Calculations on Al4GaCu7 (P-1) with DFT-PBEsol yield a volume of 13 Å³/atom.